LDA run on Y2In3GaN6 (Pmm2), at 4 GPa finished: density of states within about 0.4 eV of the Fermi level = 0.051 states/eV per atom
PBE run on tetragonal Cr3P (I-42m) finished: density of states within about 0.4 eV of the Fermi level = 1.010 states/eV per atom
PBE run on cubic Cr4MgO8 (F-43m), +0.5% (001) biaxial strain finished: density of states within about 0.4 eV of the Fermi level = 0.508 states/eV per atom, spin polarisation near the Fermi level = 99.94 %, largest spin moment on one atom = 2.087 μB, energy relative to the unstrained cell = 0.323 meV/atom, mean in-plane stress, positive in tension = 0.909 GPa
r²SCAN+rVV10 run on orthorhombic MoWP2I2 (Pmc2_1) finished: density of states within about 0.4 eV of the Fermi level = 0.547 states/eV per atom
PBE run on rhombohedral CoIr (R-3m), ε_[0001] = -2.4%, uniaxial finished: density of states within about 0.4 eV of the Fermi level = 1.260 states/eV per atom, largest spin moment on one atom = 1.431 μB
PBEsol run on monoclinic Nb6C5, +1.5% (010) biaxial strain finished: density of states within about 0.4 eV of the Fermi level = 0.347 states/eV per atom, energy relative to the unstrained cell = 8.331 meV/atom, mean in-plane stress, positive in tension = 7.524 GPa
PBE run on monoclinic SnNbS4 (P2/m), at the lattice parameters of VSnS4 finished: density of states within about 0.4 eV of the Fermi level = 0.346 states/eV per atom
PBE run on NiSbS (P213), +1.6% biaxial strain in the (001) plane finished: density of states within about 0.4 eV of the Fermi level = 0.457 states/eV per atom
PBE+D3 run on hexagonal AlB5Sb6 (P-62m) finished: density of states within about 0.4 eV of the Fermi level = 0.108 states/eV per atom
rev-vdW-DF2 run on orthorhombic Mo3TaS8 (Imm2), -2.25% (010) biaxial strain finished: density of states within about 0.4 eV of the Fermi level = 0.293 states/eV per atom, energy relative to the unstrained cell = 16.38 meV/atom, mean in-plane stress, positive in tension = -6.447 GPa
PBE run on elemental bismuth-IV (Cmce) (remark: doubtful: the k-mesh, or the interpolation on it, may be too coarse) finished: density of states within about 0.4 eV of the Fermi level = 0.557 states/eV per atom
PBEsol run on tetragonal VTi2HfO8 (P-4m2), +3.6% (001) biaxial strain finished: density of states within about 0.4 eV of the Fermi level = 0.291 states/eV per atom, spin polarisation near the Fermi level = 76.85 %, largest spin moment on one atom = 0.842 μB, mean in-plane stress, positive in tension = 10.34 GPa
r2SCAN run on orthorhombic WGe2SiO8 (Cmm2) finished: density of states within about 0.4 eV of the Fermi level = 0.201 states/eV per atom
PBEsol run on orthorhombic Pd5Pt4Fe2Mn (Pmmm) finished: density of states within about 0.4 eV of the Fermi level = 0.929 states/eV per atom, spin polarisation near the Fermi level = -23.85 %, largest spin moment on one atom = 3.758 μB
PBEsol run on HfTi3AlN3 (P-6m2), -2% uniaxial strain along [11-20] finished: density of states within about 0.4 eV of the Fermi level = 0.271 states/eV per atom, energy relative to the unstrained cell = 5.354 meV/atom, uniaxial stress, positive in tension = -7.305 GPa
r2SCAN run on monoclinic Nb5Hf2N7 (C2/m) finished: density of states within about 0.4 eV of the Fermi level = 0.366 states/eV per atom
MS2 run on trigonal Ga2PBr (P3m1), at the lattice parameters of Ga2PCl finished: density of states within about 0.4 eV of the Fermi level = 0.149 states/eV per atom
PBE+D3(BJ) run on hexagonal VHfS4 (P-6m2), antiferromagnetic order between adjacent (0001) planes finished: density of states within about 0.4 eV of the Fermi level = 0.340 states/eV per atom, largest spin moment on one atom = 0.822 μB, energy relative to the ferromagnetic start = 2.60 meV per V atom
PBE run on cubic Co7Zr4Ge6 (Im-3m), +3.6% (111) biaxial strain finished: density of states within about 0.4 eV of the Fermi level = 0.615 states/eV per atom, energy relative to the unstrained cell = 37.44 meV/atom, mean in-plane stress, positive in tension = 10.66 GPa
rSCAN run on orthorhombic Ti8CN7 (Cmmm), +3% (001) biaxial strain finished: density of states within about 0.4 eV of the Fermi level = 0.415 states/eV per atom
PBE+D3(BJ) run on trigonal PtMo2TiS8 (P3m1), +2% (0001) biaxial strain finished: density of states within about 0.4 eV of the Fermi level = 0.324 states/eV per atom, energy relative to the unstrained cell = 8.389 meV/atom, mean in-plane stress, positive in tension = 3.795 GPa
PBEsol run on Ta3AlC2 (P63/mmc), +2% biaxial strain in the (0001) plane finished: density of states within about 0.4 eV of the Fermi level = 0.262 states/eV per atom, energy relative to the unstrained cell = 15.17 meV/atom, mean in-plane stress, positive in tension = 8.588 GPa
PBE run on trigonal PtCdSe2 (P-3m1) finished: density of states within about 0.4 eV of the Fermi level = 0.195 states/eV per atom
LAK run on monoclinic Nb2TaTi3C6 (P2/m) finished: density of states within about 0.4 eV of the Fermi level = 0.272 states/eV per atom